Computed values

With SCAN, we obtain for tetragonal Ge1 K2 Mg1 Te4 in I4̄2m, tetragonal (remark: doubtful: it includes the strain energy of another functional's geometry) a heat of formation of -0.81 eV per atom. Calculations on SrCuGe2Si in I4mm with r²SCAN yield a heat of formation of -0.33 eV per atom. Calculations on monoclinic As1 P1 Si1 Zn1 in Cc, monoclinic with PBEsol yield a heat of formation of -0.24 eV per atom. With PET-OMat-S+D3(BJ) (machine-learned potential), we obtain for orthorhombic Ba3 Br5 Sb1 Sr1 in Imm2, orthorhombic a heat of formation of -2.13 eV per atom.